DFT (LDA) gives the (11-20) surface of In2Ga3AsSb4 (space group R3m) (4.4 Å film) an electron affinity χ of 3.86 eV.